First-principles data

[rev-vdW-DF2] Br-precovered Mo(110) (3.6 Br per nm²) with adsorbed NH₂, 1.12 nm² surface supercell: Bader charge on the adsorbate (net) = -0.50 e, adsorbate-induced work function change = -0.18 eV, highest harmonic vibrational frequency of the adsorbate = 3402 cm^-1
[r2SCAN+rVV10] hexafluoroacetylacetone (enol) adsorbed on AlN(0001), with NH2 on three in four of the top Al atoms and NH3 on the rest, molecularly adsorbed at 1.00 per nm² (remark: the slab has an unscreened polarization field; at best metastable, as a reacted form is lower in r2SCAN+rVV10): Bader charge on the adsorbate (net, positive for electron loss) = -0.07 e, vacuum energy level shift on adsorption = 0.27 eV
[r2SCAN+rVV10] SiPh(OMe)3 adsorbed on bare β-Mo2N(001), molecularly adsorbed at 0.69 per nm² (remark: the surface is metastable, as it has a lower form): Bader charge on the adsorbate (net, positive for electron loss) = -1.24 e, work function shift upon adsorption = -0.85 eV
[r2SCAN+rVV10] ZnEt2 adsorbed on Si0.5Ge0.5(100)-(2×1), with one H on each dimer atom, molecularly adsorbed at 0.82 per nm² (remark: one random arrangement of the alloy; at best metastable, as a reacted form is lower in r2SCAN+rVV10): Bader charge on the adsorbate (net, positive for electron loss) = -0.03 e, vacuum energy level shift on adsorption = 0.04 eV
[rev-vdW-DF2] TiI₂ surface species on C54-TiSi₂(131) with Si and Ti in the outermost layer (axis lengths a < b < c): Bader charge on the adsorbate (net) = 0.12 e, work-function difference between the surface with and without the adsorbate, one adsorbate per 1.11 nm² = 0.10 eV, highest harmonic vibrational frequency of the adsorbate = 260 cm^-1
[r2SCAN+rVV10] HBr adsorbed on Co(0001) precovered with 1 ML H in fcc hollows, molecularly adsorbed at 1.19 per nm²: Bader charge on the adsorbate (net, positive for electron loss) = -0.02 e, work function shift upon adsorption = 0.33 eV, adsorbate magnetic moment, Hirshfeld spin analysis, magnitude = 0.00 μB
[r2SCAN+rVV10] SiH2(NHtBu)2 adsorbed on amorphous Al2O3 with 7.2 F per nm², molecularly adsorbed at 0.45 per nm² (remark: one small patch, and a learned potential made the glass; the surface is metastable, as it has a lower form; a bond of the surface opens): Bader charge on the adsorbate (net, positive for electron loss) = 0.09 e, vacuum energy level shift on adsorption = -0.66 eV
[r2SCAN+rVV10] SiF4 adsorbed on hydroxylated wurtzite ZnO(10-10), with 3.0 terminal OH, 3.0 bridging OH and 3.0 H2O per nm², coverage 0.75 per nm², intact: Bader charge on the adsorbate (net, positive for electron loss) = -0.06 e, vacuum energy level shift on adsorption = 0.72 eV
[rev-vdW-DF2] CCHCHCCHC_ads on nickel (111): Bader charge on the adsorbate (net) = -1.02 e, work-function difference between the surface with and without the adsorbate, one adsorbate per 0.85 nm² = -0.82 eV, highest harmonic vibrational frequency of the adsorbate = 3049 cm^-1
[rev-vdW-DF2] SiHCl adsorbed on Si-terminated Mo5Si3(110): Bader charge on the adsorbate (net) = -0.19 e, work-function difference between the surface with and without the adsorbate, one adsorbate per 1.01 nm² = 0.36 eV, highest harmonic vibrational frequency of the adsorbate = 2090 cm^-1
[rev-vdW-DF2] Ru(dmbd)(CO) adsorbed on Ru(10-11), dmbd: 2,3-dimethylbutadiene: Bader charge on the adsorbate (net) = -0.69 e, work-function difference between the surface with and without the adsorbate, one adsorbate per 0.93 nm² = -0.95 eV, highest harmonic vibrational frequency of the adsorbate = 3107 cm^-1
[r2SCAN+rVV10] (3-aminopropyl)triethoxysilane adsorbed on bare α-MoO3(010), molecularly adsorbed at 0.77 per nm²: Bader charge on the adsorbate (net, positive for electron loss) = 0.27 e, vacuum energy level shift on adsorption = -1.34 eV